{"compound": "IrRu₃WSi₅", "space_group": "P4mm, No. 99", "method": "r2SCAN", "density of states within about 0.2 eV of the Fermi level [states/eV per atom]": 0.414}
{"compound": "Fe5Si", "space_group": "P-62m", "system": "on the lattice of Ni5Si", "method": "r2SCAN", "density of states within about 0.2 eV of the Fermi level [states/eV per atom]": 0.881, "spin polarisation near the Fermi level [%]": -53.63, "largest spin moment on one atom [μB]": 2.471}
{"compound": "Ti₂ZrN", "space_group": "Cmmm, No. 65", "method": "WC", "density of states within about 0.2 eV of the Fermi level [states/eV per atom]": 0.445, "mean Fermi velocity [10⁵ m/s]": 3.637}
{"compound": "CoPdNi3", "space_group": "Imm2", "system": "-1.2% uniaxial strain along [001]", "method": "PBEsol", "density of states within about 0.2 eV of the Fermi level [states/eV per atom]": 1.337, "spin polarisation near the Fermi level [%]": -76.39, "largest spin moment on one atom [μB]": 1.797, "energy relative to the unstrained cell [meV/atom]": 1.218, "uniaxial stress, positive in tension [GPa]": -2.954}
{"compound": "Ga₄CoIrSc₂", "space_group": "Amm2, No. 38", "system": "(001) in-plane biaxial strain of +2%, no out-of-plane cell relaxation", "method": "SCAN+rVV10", "density of states within about 0.2 eV of the Fermi level [states/eV per atom]": 0.620}
{"compound": "lithium peroxide (LiO)", "space_group": "P6₃/mmc, No. 194", "system": "wurtzite starting geometry", "method": "LDA (VWN)", "density of states within about 0.2 eV of the Fermi level [states/eV per atom]": 1.159}
{"compound": "Pd₂ZrBaSb₂", "space_group": "P3̄m1, No. 164", "system": "(0001) in-plane biaxial strain of +1.5%", "method": "PBEsol", "density of states within about 0.2 eV of the Fermi level [states/eV per atom]": 0.583, "energy relative to the unstrained cell [meV/atom]": 6.230, "mean in-plane stress, positive in tension [GPa]": 2.535}
{"compound": "Ga₅N₂PSb₂", "space_group": "R3m, No. 160", "system": "in the Ga₅N₂PAs₂ lattice", "method": "PBEsol", "density of states within about 0.2 eV of the Fermi level [states/eV per atom]": 0.188}